Simulation summary

r2SCAN meta-GGA predicts that Se incorporated on the P sublattice in CaNi4AsP2 (P4/mmm) (site fraction 1/8) has an a of 3.912 angstrom, a length of lattice vector c of 7.368 angstrom, a ⟨d⟩ from the doped site to its 5 NNs of 2.534 angstrom and a relative variation of the volume per atom of 2.269 %.
r2SCAN meta-GGA predicts that N incorporated on the S sublattice (next to 1 Mg and 3 Ti) in magnesium scandium titanium sulfide (Mg2ScTi3S8) (R-3m) (site fraction 1/16) has an a of 7.175 angstrom, a length of lattice vector c of 18.12 angstrom, a ⟨d⟩ from the doped site to its 4 NNs of 2.055 angstrom and a relative variation of the volume per atom of -3.372 %.
HSE06 hybrid DFT gives potassium calcium tin sulfide (K2CaSn2S4) (C2/m) an a of 16.25 angstrom, a cell length b of 4.062 angstrom and a length of lattice vector c of 10.70 angstrom.
r2SCAN meta-GGA predicts that B4P3As (P3m1) has an a of 3.234 angstrom and a length of lattice vector c of 10.73 angstrom.
r2SCAN meta-GGA predicts that Zr substituting for Ta (next to 4 Mo and 10 Ta) in Ta5Mo2 (R-3m) (20% Zr) has an a of 4.674 angstrom, a length of lattice vector c of 19.78 angstrom, a ⟨d⟩ from the doped site to its 14 NNs of 3.057 angstrom and a relative variation of the volume per atom of 3.345 %.
r2SCAN meta-GGA gives Ti incorporated on the Ga sublattice in ordered In0.75Ga0.25P0.75As0.25 (Amm2) (site fraction 1/4) an a of 4.156 angstrom, a cell length b of 8.292 angstrom, a length of lattice vector c of 11.67 angstrom, a ⟨d⟩ from the doped site to its 4 NNs of 2.494 angstrom and a relative variation of the volume per atom of 0.664 %.
r2SCAN meta-GGA predicts that Ce incorporated on the vanadium sublattice in V-Rh compound VRh3 (Pm-3m) (site fraction 1/8) has an a of 3.812 angstrom, a ⟨d⟩ from the doped site to its 12 NNs of 2.796 angstrom and a relative variation of the volume per atom of 2.671 %.
HSE06 hybrid DFT gives W incorporated on the I sublattice (site 2 of 4) in NaAuI4O12 (P1) (site fraction 1/8) an a of 5.713 angstrom, a cell length b of 7.937 angstrom, a length of lattice vector c of 7.937 angstrom, a ⟨d⟩ from the doped site to its 3 NNs of 1.757 angstrom and a relative variation of the volume per atom of 3.162 %.